Compound, System, Theory, Remark, Result
N on O's site with added F near the interface of amorphous Al2O3 on amorphous InGaZnO4, 0.2 Å into the amorphous InGaZnO4 from interface 1, HSE06, one site in one model; its depth differs with its charge, net magnetic moment (spin only) in charge state +6 0.00 μ_B
an In dangling bond (backed by two As and one O) near the interface of Al2O3 on In-terminated InAs(001), "0.5 Å into the InAs from interface 2, the lower cation-terminated (001) face of InAs against Al2O3", HSE06, one site in one model, "net magnetic moment (spin only) in charge state 0 1 μ_B; In–O bond length, the shortest bond of the In atom, in charge state 0 2.156 Å; net atomic charge on the In atom from IAO population analysis, charge state 0 0.51 e; max. Hirshfeld spin per atom (In, q = 0) 0.39 μ_B"